Simulation summary

L12 AuPd<sub>3</sub> | AM05+SOC | calculated bandgap energy 0.0 eV
MgPb<sub>3</sub>O<sub>4</sub> (#215) | GAM | calculated bandgap energy 0.5 eV
chalcopyrite AgAlS2 (I-42d) | r²SCAN+D3(BJ) | calculated bandgap energy 2.6 eV; vs measured: band gap = 3.13 eV (chalcopyrite)
Ca<sub>3</sub>Nb<sub>2</sub>O<sub>8</sub> (#12) | DFT (PBEsol) | calculated bandgap energy 4.0 eV
ordered Hg<sub>0.5</sub>Cd<sub>0.5</sub>Se<sub>0.5</sub>Te<sub>0.25</sub>S<sub>0.25</sub> (#1) | hybrid DFT (HSE06) | calculated bandgap energy 0.7 eV
Zn5S3SeTe (R3m), +3% biaxial strain in the (10-10) plane, other dimensions held | HSE12s | calculated bandgap energy 0.9 eV
MgTiRhIn (F-43m), on the lattice of MgTiRhAl | LDA (VWN) | calculated bandgap energy 0.7 eV
ordered In<sub>2</sub>S<sub>0.5</sub>Se<sub>1.5</sub>Te (#160) | PBEsol+D3(BJ) | calculated bandgap energy 0.0 eV
AlBP<sub>2</sub> (#156), -2% [11-20] uniaxial strain | TASK | calculated bandgap energy 0.8 eV
CuIn<sub>2</sub>PS<sub>2</sub> (#119) | DFT (r2SCAN) | calculated bandgap energy 0.2 eV
Ti<sub>5</sub>Ni<sub>3</sub> (#123), constrained to the Ti<sub>5</sub>Ir<sub>3</sub> lattice | hybrid DFT (HSE06) | calculated bandgap energy 0.0 eV
ordered Mg<sub>0.6</sub>Zn<sub>0.4</sub>O (#139) | hybrid DFT (HSE06) | calculated bandgap energy 4.0 eV